{"compound": "cubic intermetallic KAl2Ga", "space_group": "F-43m", "method": "PBEsol", "atomic volume [A^3/atom]": 21.3}
{"compound": "open-framework Si (Si24)", "space_group": "Cmcm", "system": "-3.6% strain along [010], no Poisson relaxation", "method": "HSE06@PBE", "calculated energy gap [eV]": 0.81, "experiment": "unstrained Si (Si24, Cmcm): band gap 1.35 eV (quasi-direct)"}